Simulation summary

Within DFT (r2SCAN), Mg<sub>2</sub>Y<sub>2</sub>Ag<sub>3</sub>Au [No. 107] is found to have a ΔH<sub>f</sub> of -0.39 eV atom⁻¹. Ca2SiO4 [P21/m] was studied in WC, where its theoretical band-gap energy equals 4.26 eV. Within r2SCAN+SOC, Pt3Pd [Pm-3m] is found to have a density of states N(E) averaged over approximately E<sub>F</sub> ± 0.2 eV of 1.499 states/eV per atom. BaYAgS<sub>2</sub>Te [No. 63] was studied in DFT (r2SCAN) (remark: doubtful), where its hole effective mass (harmonic mean over directions) equals 0.483 m_0.